Computed values

ordered Ga0.25Al0.75P (No. 215), Zn-for-Al substitution, atomically ordered alloy, growth limit most favourable to defect formation, zinc and aluminum chemical potentials of -0.2 and -1.1 eV, respectively, measured from the elements
functional: r²SCAN with HSE06 band edges
remark: not checked against measurements
E_form at the VBM (q = -1): 1.39 eV
E_form (E_F at midgap): 0.23 eV

the reaction Si2Cl6* → SiCl2SiCl3* + Cl* on Si-terminated C54-TiSi2(111) precovered with 8.8 Si per nm², 1.36 nm² cell
functional: RPBE//rev-vdW-DF2
remark: DFT didn't follow the whole path; the reactant is unbound in this method, so this means little
activation energy from the adsorbed reactant: 0.86 eV

aqueous cleavage of the Si-Cl bond of Si(SiH3)3-Cl (a cluster model of silicon after a halogen's etch) by HO2⁻ (keeping its O-O bond), 1 M etchant, 3 more waters treated explicitly, associative channel
functional: ωB97M-V/SMD//B3LYP-D4
remark: this method missed its lab check; no saddle was found, so a constrained structure stands in for it
Gibbs free energy of the first transition state (Si-O bond formation) relative to the separated reactants at 25 °C: 15.7 kJ/mol

reaction Cu(iPr-amd)* → Cu(CH3CH(CH2)NC(CH3)NCH(CH3)CH3)* + H* on Al-terminated θ-CuAl2(001) precovered with 5.5 C2H5 per nm², 1.83 nm² cell, iPr-amd: N,N'-diisopropylacetamidinate
functional: optB88-vdW//rev-vdW-DF2
remark: the same calculation in rev-vdW-DF2 missed its lab check on clean surfaces' barriers; the surface itself rearranges; the layer rearranges into a higher form than its reference, and a lower one may exist; an adsorbed state may be short-lived
activation energy from the adsorbed reactant: 1.96 eV

Cd-doped SiGe (F-43m, 3.7×10²⁰ cm⁻³, 1.56% of Ge sites substituted), ordered alloy, neutral dopants in a periodic supercell, undoped r2SCAN lattice parameters
functional: r2SCAN
remark: not checked against measurements
average relative lattice constant change expected on relaxing the supercell: 0.107 %
relative change in lattice parameter per unit dopant concentration: 2.91 Å³
theoretical strain-induced band-gap shift (dopant lattice strain only): 0.005 eV

4H-SiC (No. 186), Be-for-C substitution, 4H polytype, charge +3, spin 1/2, on the quasi-cubic site of C, about C1 symmetry, nucleus: C with 4 Si at 1.85 to 1.89 Å, 1.85 Å from the atom with the most spin
functional: DD-PBE0 on HSE06 geometries
A_iso(¹³C): 18.1 MHz
¹³C anisotropic hyperfine parameter b (A∥ = a + 2b): 4.04 MHz
net spin within the atom's Voronoi cell: 0.042 electrons

clean Ge(100)-p(2×2) with buckled dimers, O atom (bonded to C, and to Ge of the surface; accepting an H bond from O) of intact adsorbed hexafluoroacetylacetone (enol), adsorbate coverage of 0.78 per nm²
functional: r²SCAN ΔSCF on r²SCAN+rVV10 geometries
remark: not checked against measurements
core-level O 1s binding-energy shift relative to O bonded to C in gaseous Hhfac: -2.37 eV
initial-state part of the O 1s shift (relative to O bonded to C in gaseous Hhfac): -0.27 eV
O 1s final-state (relaxation) shift relative to O bonded to C in gas-phase hfacH: -2.10 eV

one carbon atom introduced into the amorphous Ti47N33O20 structure, one cell, lowest-energy site, Ti neighbor distances 2.07, 2.21, 2.26, 2.27, 2.31, 2.62 Å, no zero-point correction
functional: r2SCAN
remark: not checked against measurements; a site's energy may be too low, if the glass itself settled; a most stable site has a host atom moved to another place, and a lower one may have been missed; a learned potential made the glass
E_sol per atom at the most stable site, diamond reference: -1.26 eV

uncoated rutile-phase TiO2(110), ordered monolayer of the thiol C7H8S (R-SH → RS* + H*, R = benzyl, H* on a surface anion), Γ = 3.49 molecules nm⁻², 2/cell
functional: rev-vdW-DF2
remark: not checked against measurements; sensitive to the slab's thickness; protons moved, so the layer isn't quite the equation's product
monolayer formation energy per molecule from the uncoated substrate and the vapor (negative values favorable): -1.27 eV
monolayer formation energy per unit area from the uncoated surface and the gas (negative if favourable): -4.4 eV/nm²

the reaction Si3H8* → SiH3SiH2* + SiH3* on Si-terminated tetragonal WSi2(112) precovered with 8.0 Cl per nm², 1.24 nm² cell
functional: RPBE//rev-vdW-DF2
remark: the surface itself rearranges; the layer rearranges into a lower form than its reference; the layer has a lower arrangement that the search missed; counts from the reactant's rearranged layer; the top may be too high, as its layer is in a higher form than the reactant's; may include a further rebuilding of the surface; the reactant is unbound in this method, so this means little
activation energy from the adsorbed reactant: 3.44 eV

GaAs, Pt-for-Ga substitution, charge 0, spin 3/2, about Td symmetry, nucleus: Ga with 4 As at 2.45 to 2.46 Å, 6.92 Å from the atom with the most spin, mean of 12 alike
functional: r²SCAN on HSE06 geometries
remark: the ground state is unsure; the isotropic part lacks core polarization; in a test radical the isotropic part was over 25% off the all-electron value
isotropic hf interaction constant a of ⁶⁹Ga: 1.58 MHz
anisotropic part (A∥ − a_iso)/2 of the ⁶⁹Ga hyperfine interaction: 0.21 MHz

beta-Ga2O3 (C2/m), Ca on Ga's site next to Ge on Ga's site, in its lowest form at each charge
functional: DD-r²SCAN
remark: the supercell may bias an open shell's anisotropy; not checked against measurements
lowest of the three principal elastic dipole components, charge +1, Fermi level pinned to the VBM (positive = lattice dilation): 11.5 eV
middle eigenvalue of the elastic dipole tensor, charge state +1, E_F at the valence band maximum (positive for lattice expansion): 15.0 eV
maximum principal elastic dipole, charge +1, E_F − E_VBM = 0 (positive for expansion): 18.7 eV